Computed values

Compound  Symmetry  Functional  ΔHf [eV atom⁻¹]  observed
Sc4MgRh2Ga  R-3m, #166  r2SCAN  -0.66  -
RbTlWBr6  P-31c, #163  r²SCAN+U+rVV10  -0.95  -
MnRh4AgGa2  P4/mmm, #123  r2SCAN  -0.44  -
Cs3H2I3  P-1, #2  r²SCAN+rVV10  -1.30  -
TiMn5Rh6  Cmmm  r2SCAN  -0.56  -
Na4GaNp3S8  R-3m, #166  r2SCAN  -1.65  -
BaZrSiO5  C2/c, #15  r2SCAN  -3.38  -
BaAg2ZnAl  Imm2  r2SCAN  -0.20  -
AgSbSe2  I4_1/amd, #141  r2SCAN  -0.19  AgSbSe2 (Fm-3m): formation enthalpy = -91 kJ/mol (298 K, EMF)
Sc2PdGe2  P4/mbm, #127  r2SCAN  -0.92  -
Rb6H5Cl  C2/m  r²SCAN+rVV10  -0.60  -
Ba2In5Ga3  P-4m2, #115  r2SCAN  -0.49  -
Ca2Au3AlGe4  P-4m2, #115  r2SCAN  -0.47  -
TaV3Te8  R-3m, #166  r²SCAN+rVV10  -0.45  -
In2SnSe3  P2_1/m, #11  r²SCAN+rVV10  -0.47  -
RbCuCl2F  I4/mcm, #140  r²SCAN+U  -1.68  -
AgCrZrS4  P2/m, #10  r2SCAN  -1.16  -
Rb2MgHf2Se6  C2/m, #12  r²SCAN+rVV10  -1.57  -
BaCeInBr6  P-31c  r²SCAN+U  -1.96  -
BaSr5Mg4  P4/mmm, #123  r2SCAN  -0.03  -
LaRhGa2  Cmmm  r2SCAN  -0.83  -
Rb3Sr2PaS6  C2/m, #12  r²SCAN+rVV10  -2.01  -
Sr2MnInTe5  Cmc2_1, #36  r²SCAN+rVV10  -1.08  -
Sc3Al4  Immm, #71  r2SCAN  -0.47  -
Sn4SeS3  Pmn2_1, #31  r²SCAN+rVV10  -0.45  -
GaRuF6  R-3, #148  r2SCAN  -2.35  -
Ba4PuRu3O12  R-3m, #166  r²SCAN+U  -2.45  -
CaFeNiGe2  I-4m2, #119  r2SCAN  -0.41  -
K2Cu2IrO6  R-3m, #166  r2SCAN  -1.02  -
Y2CoPt3Ga4  P-4m2, #115  r2SCAN  -0.89  -
Y3RhIrPtZn3  P-6  r2SCAN  -0.84  -
KMgCrSe3  P2_1/m, #11  r²SCAN+rVV10  -1.17  -